Computed values

When Cu2ZnSnS2TeSe (Cm) is calculated with r2SCAN+rVV10 (remark: doubtful: it includes the strain energy of another functional's geometry), the energy of mixing ΔE_mix (reference states: Cu2ZnSnS2Se2 and Cu2ZnSnS2Te2, both in space group Fmm2) is 1.759 meV atom⁻¹.